First-principles data

At the r2SCAN level, CsNbO3 (space group P21/c) shows a first moment of the normalized cesium partial phonon density of states of 63 1/cm, a first moment of the normalized niobium partial phonon density of states of 251 1/cm and a first moment of the normalized oxygen partial phonon density of states of 415 1/cm.
According to r2SCAN, B2 YZn (space group Pm-3m) has a first moment of the normalized yttrium partial phonon density of states of 119 1/cm and a first moment of the normalized zinc partial phonon density of states of 108 1/cm.